Calculations on a Zn atom (bonded to 4 O; 3.39 Å from the defect) at an O vacancy holding one H (charge +1; as H on metal; the missing O was bonded to 1 In, 1 Ga and 2 Zn; nearest metals Ga at 2.0 Å, Zn at 2.2 Å, Zn at 2.4 Å, In at 3.0 Å and Ga at 3.1 Å) in amorphous InGaZnO4 with HSE06 on r²SCAN geometries (remark: such values missed their lab check; a learned potential made the glass; the sign means little, as η is near 1) yield a ⁶⁷Zn quadrupolar coupling constant C_Q of 28.2 MHz.